DLPNO-CCSD(T)/CBS//B3LYP-D4 plus ωB97M-V/SMD solvation predicts that the aqueous oxidation of the Si-Si bond of Si(SiH3)F2-SiH3 (a cluster model of silicon) by ClO⁻ (3 further explicit waters, etchant at 1 mol/L, an alternative to the lowest path found, multistep oxidation) (remark: this method missed its lab check) has a Gibbs free energy of activation ΔG‡ at 25 °C for the greatest climb from the reactants or any previously reached minimum of 52.9 kJ mol⁻¹.
PBE0-D3(BJ) predicts that gaseous Ti(NMe2)3(NiPr2) has a dipole moment of 0.37 D, an energy of the highest occupied molecular orbital of -5.59 eV, a calculated frontier orbital energy gap of 5.15 eV, an E_ZPE of 1154.9 kJ mol⁻¹, a molar entropy under standard conditions of pressure, 298 K of 695 J/(mol K) and a harmonic wavenumber of the strongest infrared band of 2967 cm-1.